DFT results

Q: What does r2SCAN meta-GGA give for the magnesium zinc oxide Mg2ZnO3 [C2/m]?
A: The volume is 9.4 Å³/atom.

Task: estimate the PBEsol+D3 result for ordered Hg0.25Mg0.75Se0.75Te0.25 [P3m1] ((11-20)-plane biaxial strain: +1.2%).
Answer: energy relative to the unstrained cell 1.773 meV/atom and mean in-plane stress, positive in tension 0.671 GPa

Q: What does DD-RSH-CAM give for ordered Sc0.25Al0.75N [Pm] (+3% (100) biaxial strain, out-of-plane dimension fixed)?
A: The calculated smallest direct gap is 4.840 eV.

Q: What does rev-vdW-DF2 give for the iridium nickel silicide IrNiSi2 [Pmc21]?
A: The density of states within about 0.2 eV of the Fermi level is 0.345 states/eV per atom.

Q: What does HISS give for the sodium calcium lanthanum fluoride NaCaLaF6 [P3]?
A: The lowest optical phonon at the zone centre (negative if imaginary) is 94.84 cm⁻¹.

Q: What does r2SCAN meta-GGA give for BaSrMgWO6 [F-43m] (under 2.5 GPa)?
A: The lattice constant a is 7.977 Å, the density is 6.923 g/cm³, the mean distance to the nearest neighbour is 2.118 Å, the shortest distance from Mg to its first shell of neighbours is 2.063 Å, the longest distance from Mg to its first shell of neighbours is 2.063 Å and the change in volume is -1.680 %.

Task: estimate the DFT (PBEsol) result for Ti3Rh [Pm-3m] (remark: without LO-TO splitting).
Answer: top optical phonon 295 cm-1

Task: estimate the r2SCAN meta-GGA result for Sc2NiPd intermetallic [P4/mmm] (remark: doubtful).
Answer: density of states within about 0.2 eV of the Fermi level 0.574 states/eV per atom

Task: estimate the DFT (PBEsol) result for CuAgGeS2Te [Cm] ((010)-plane biaxial strain: +3%).
Answer: lowest optical phonon at the zone centre (negative if imaginary) 43.28 cm⁻¹

Task: estimate the HSE03 result for NbCo2Ti intermetallic [Fm-3m].
Answer: bulk modulus 166 GPa

Task: estimate the r2SCAN meta-GGA result for In5Ga2As3Sb4 [R3m].
Answer: volume 30.6 Å³/atom

Task: estimate the HSEsol result for Zn3S2Se [Cmc21].
Answer: calculated band gap 2.96 eV

Task: estimate the r2SCAN+rVV10 result for Mn3Sn [Fm-3m] (remark: not the ground state).
Answer: energy of formation 0.03 eV/atom

Task: estimate the HISS result for TaZr2Mn intermetallic [Immm] (in the unit cell of TaNb2Mn).
Answer: calculated band gap 0.00 eV

Q: What does r2SCAN meta-GGA give for BaAu2Sb2 [P21/m] (remark: without LO-TO splitting)?
A: The top optical phonon is 154 cm-1.

Q: What does CHGNet 0.3.0 (machine-learned potential) give for ordered Ba0.5Sr0.5HfO3 [R3] (under 2.5 GPa)?
A: The volume is 15.3 Å³/atom.